Computed values

optB88-vdW gives an Au dopant on a Rh site (AuRh) in niobium rhodium silicide (NbRhSi) (Pnma, orthorhombic) (1/8 substitution) (remark: doubtful: it includes the strain energy of another functional's geometry) a substitutional energy of 1.4 eV.
r2SCAN gives a neutral Pd-on-Bi antisite (PdBi) in intermetallic Pd6CuBi (P4/mmm, tetragonal) (supercell size: 32 atoms) a mean outward displacement of first-shell atoms from the defect site of -0.045 Å and a maximum change in position of a host atom of 0.063 Å.
r2SCAN gives intermetallic CaMg11Pd (C2/m, monoclinic) a mean density of states in a window of roughly ±0.4 eV centred on EF of 0.454 states/eV per atom.
HSE06+D3 gives magnesium tin oxide (MgSn2O3) (Pmmn, orthorhombic) a calculated lowest direct band-gap energy E_dir of 2.101 eV.
PBEsol gives the ordered Si0.5Ge0.5(010) surface (Cm, monoclinic) (7.9 Å thick hydrogen-passivated film) a γ (relative to bulk and molecular H2) of 0.263 J m-2.
LDA gives Cu substituting for Cd (site 1 of 2) in MgCd2Zn3O6 (Pm) (1 in 4) (remark: doubtful) a total spin magnetic moment of the cell of 0.000 Bohr magnetons and a maximum atom-resolved spin moment of 0.000 Bohr magnetons.
HSEsol predicts that the intermetallic SrCaSn(110) surface (F-43m, cubic) (16.3 Å thick film) has a calculated lowest direct band-gap energy E_dir of 0.849 eV.
HSE06 predicts that a neutral P-on-In antisite (PIn) (4-fold site) in Al2In2N3P (P3m1, trigonal) (supercell size: 32 atoms) has a mean density of states in a window of roughly ±0.4 eV centred on EF of 0.040 states/eV per atom.
r2SCAN predicts that a neutral Ba vacancy defect (VBa) in barium palladium phosphide (BaPdP) (P213, cubic) (supercell size: 24 atoms) has a mean outward displacement of first-shell atoms from the defect site of -0.024 Å and a maximum change in position of a host atom of 0.221 Å.
HSE06 predicts that the (010) facet of lanthanum molybdenum oxide (LaMoO4) (C2/c, monoclinic) (17.2 Å thick film) has a total magnetic moment per atom of 0.2 μB/atom.
r2SCAN gives the intermetallic Ca2AgCu2(100) surface (C2/c, monoclinic) (14.2 Å thick film) a work function Φ of 2.7 eV.
PBEsol gives a neutral Si vacancy in Nb2Ni3Si (P63/mmc) (36-atom cell, from the pure elements) a defect formation energy of 4.0 eV.
GW (G₀W₀@HSE06) gives AlAsCa2Ge (P-1, triclinic) a calculated largest energy gap near the Fermi level of 0.479 eV and a calculated highest occupied to lowest unoccupied eigenvalue gap of 0.479 eV.
r2SCAN gives an In dopant on a Pd site (InPd) in lanthanum cobalt palladium phosphide (LaCoPdP2) (Cmme, orthorhombic) (1/6 substitution) an a of 5.890 Å, a unit-cell parameter b of 5.895 Å, a c lattice constant of 9.523 Å, an average distance from the impurity site to the 4 nearest atoms of 2.655 Å and a change in average atomic volume of 1.671 %.
HSE06 gives Ti5Si3 (P63/mcm) a mean density of states in a window of roughly ±0.4 eV centred on EF of 0.410 states/eV per atom.
PBEsol+DMFT predicts that intermetallic TiMoCo3Pt3 (P-4m2, tetragonal) has a largest lasting magnetic moment of any d shell in the paramagnetic regime of 0.991 Bohr magnetons, an instantaneous d-shell moment (maximum over sites) of 1.790 Bohr magnetons and an effective mass enhancement of 1.946.
r2SCAN predicts that intermetallic ScHfPd6 (P4/mmm, tetragonal) has a volume of 16 Å3/atom.
PET-OMat-S (machine-learned potential) gives a neutral Cd vacancy defect (VCd) (next to 4 Se) in ordered CdS0.5Se0.5 (Pmm2, orthorhombic) (24-site supercell, all Δμ = 0 relative to the elemental phases) a defect formation energy of 3.3 eV.
r2SCAN gives Ga substituting for Mn (6-fold site) in Mn2HfSnO6 (R3) (1 in 8) a substitutional energy of 2.2 eV.
r2SCAN predicts that a neutral Fe-on-Ta antisite (8-fold site) in Ta3W2Fe (P4/mmm) (24-atom cell) has a mean outward displacement of first-shell atoms from the defect site of -0.038 Å and a maximum change in position of a host atom of 0.039 Å.
LDA gives a neutral S vacancy defect (VS) in ordered NbS0.5Se1.5 (P-6m2, hexagonal) (36-site supercell, all Δμ = 0 relative to the elemental phases) (remark: doubtful: it includes the strain energy of another functional's geometry) a defect formation energy of 2.4 eV.
WC predicts that a neutral Cu vacancy defect (VCu) in cesium copper selenide (CsCuSe4) (P212121, orthorhombic) (supercell size: 48 atoms) (remark: doubtful) has a total spin magnetic moment of the cell of 0.005 Bohr magnetons and a maximum atom-resolved spin moment of 0.001 Bohr magnetons.
PET-OMat-S (machine-learned potential) predicts that the (100) facet of barium zinc germanide (BaZnGe3) (I4mm, tetragonal) (7.1 Å thick film) has a surface energy γ of 0.4 J m-2.
PBEsol predicts that the (010) surface of TiWNi2Si2 (P21/m) (7.2 Å film) has a calculated band gap Eg of 0.0 eV.
PBEsol predicts that a Zr dopant on a W site (ZrW) in intermetallic TaW2Mo5 (I4/mmm, tetragonal) (1/8 substitution) has a substitutional energy of -0.1 eV.
PET-MAD-S 1.6 (machine-learned potential) gives BeHg2SeTe3Zn (Pm, monoclinic) a volume of 29 Å3/atom.
HSE06 gives a neutral Ba-on-La antisite (BaLa) in barium lanthanum manganese oxide (BaLa2Mn2O7) (I4/mmm, tetragonal) (supercell size: 24 atoms) a mean density of states in a window of roughly ±0.4 eV centred on EF of 0.039 states/eV per atom, a degree of spin polarisation around EF of 100 %, a total spin magnetic moment of the cell of 15 Bohr magnetons and a maximum atom-resolved spin moment of 3.580 Bohr magnetons.
r2SCAN+D3(BJ) predicts that an Y dopant on a Mo site (YMo) in 3R-MoS2 (1/12 substitution) has an a of 3.239 Å, a c lattice constant of 18.14 Å, an average distance from the impurity site to the 6 nearest atoms of 2.621 Å and a change in average atomic volume of 2.641 %.
MS-PBEl predicts that B2Cr5P (Fmmm, orthorhombic) has a mean density of states in a window of roughly ±0.4 eV centred on EF of 0.911 states/eV per atom.
LDA gives the intermetallic Zr2Ga(11-20) surface (P63/mmc, hexagonal) (9.6 Å thick film) (remark: doubtful: it includes the strain energy of another functional's geometry) a surface energy γ of 1.9 J m-2.
MACE-MPA-0+D3(BJ) (machine-learned potential) gives ordered Cd0.5Zn0.5O (Pna21, orthorhombic) a volume of 14 Å3/atom.
N12-SX gives the (100) surface of FrTl2Cl3 (I4/mmm) (4.7 Å film) a calculated lowest direct band-gap energy E_dir of 4.694 eV.